Simulation summary

Crystal; Space group; Functional; Remark; Result
K4Zr5O12; P-3m1; r²SCAN; -; "elastic constant (C11) 244 GPa; elastic constant (C12) 97.6 GPa; elastic constant (C13) 81.0 GPa; elastic constant (C33) 247 GPa; elastic constant (C44) 42.0 GPa; elastic constant (C14) 7.6 GPa"
potassium tetracyanothallate(III) (KTl(CN)4); I4_1/a; r²SCAN; -; "elastic constant (C11) 17.8 GPa; elastic constant (C12) 7.4 GPa; elastic constant (C13) 6.9 GPa; elastic constant (C33) 15.6 GPa; elastic constant (C44) 4.6 GPa; elastic constant (C66) 2.3 GPa"
Cu2ZnSnTe3Se; Cm; r2SCAN+rVV10; -; "elastic constant (C11) 94.4 GPa; elastic constant (C12) 28.2 GPa; elastic constant (C13) 47.4 GPa; elastic constant (C22) 97.2 GPa; elastic constant (C23) 47.0 GPa; elastic constant (C33) 78.2 GPa"
YBiCr2O8; F222; r2SCAN+U; -; "elastic constant (C44) 76.2 GPa; elastic constant (C55) 44.8 GPa; elastic constant (C66) 43.6 GPa"
K2S2O5; P2_1/m; r²SCAN; -; "elastic constant (C11) 42.0 GPa; elastic constant (C12) 25.4 GPa; elastic constant (C13) 13.2 GPa; elastic constant (C22) 46.6 GPa; elastic constant (C23) 12.1 GPa; elastic constant (C33) 33.1 GPa"
SrCa(CO3)2; Pmc2_1; r²SCAN; -; "elastic constant (C44) 29.8 GPa; elastic constant (C55) 32.6 GPa; elastic constant (C66) 19.2 GPa"
BaTaF7; P21/m; r²SCAN; -; "elastic constant (C11) 56.3 GPa; elastic constant (C12) 34.3 GPa; elastic constant (C13) 25.4 GPa; elastic constant (C22) 98.3 GPa; elastic constant (C23) 33.5 GPa; elastic constant (C33) 85.1 GPa"
Co2Ni6Pt; C2/m; r²SCAN; -; "elastic constant (C44) 152 GPa; elastic constant (C55) 87.4 GPa; elastic constant (C66) 145 GPa; elastic constant (C15) 29.1 GPa; elastic constant (C25) 5.0 GPa; elastic constant (C35) -36.5 GPa"
Na2Ag2TiS4; I-42m; r2SCAN+rVV10; elastically unstable; "elastic constant (C11) 65.0 GPa; elastic constant (C12) 28.7 GPa; elastic constant (C13) 23.9 GPa; elastic constant (C33) 31.5 GPa; elastic constant (C44) -0.7 GPa; elastic constant (C66) 19.9 GPa"
C24H20N6O2; P-1; r2SCAN+rVV10; -; "elastic constant (C24) -6.3 GPa; elastic constant (C25) 2.3 GPa; elastic constant (C26) -7.6 GPa; elastic constant (C34) -5.3 GPa; elastic constant (C35) 5.4 GPa; elastic constant (C36) -5.9 GPa"
BaSrGeSe4; P21/m; r2SCAN+rVV10; -; "elastic constant (C44) 17.9 GPa; elastic constant (C55) 25.0 GPa; elastic constant (C66) 5.1 GPa; elastic constant (C15) -13.7 GPa; elastic constant (C25) 1.7 GPa; elastic constant (C35) 7.9 GPa"
potassium triniobate (KNb3O8); Cmcm; r²SCAN; -; "elastic constant (C11) 222 GPa; elastic constant (C12) 44.3 GPa; elastic constant (C13) 52.1 GPa; elastic constant (C22) 75.1 GPa; elastic constant (C23) 37.4 GPa; elastic constant (C33) 106 GPa"
Sr2As6O11; P1; r²SCAN; -; "elastic constant (C44) 14.3 GPa; elastic constant (C55) 16.4 GPa; elastic constant (C66) 31.2 GPa; elastic constant (C14) -4.7 GPa; elastic constant (C15) -10.6 GPa; elastic constant (C16) -0.5 GPa"
Ca2Au3Ga4Al; P-4m2; r²SCAN; -; "elastic constant (C11) 107 GPa; elastic constant (C12) 54.9 GPa; elastic constant (C13) 75.8 GPa; elastic constant (C33) 132 GPa; elastic constant (C44) 28.4 GPa; elastic constant (C66) 28.2 GPa"
BaSmFe2O5; P4/mmm; r2SCAN+U; -; "elastic constant (C11) 276 GPa; elastic constant (C12) 159 GPa; elastic constant (C13) 73.1 GPa; elastic constant (C33) 202 GPa; elastic constant (C44) 68.1 GPa; elastic constant (C66) 127 GPa"
PtPS4; P-1; r2SCAN+rVV10; -; "elastic constant (C24) 3.6 GPa; elastic constant (C25) -6.3 GPa; elastic constant (C26) -4.9 GPa; elastic constant (C34) 3.5 GPa; elastic constant (C35) -10.1 GPa; elastic constant (C36) -8.8 GPa"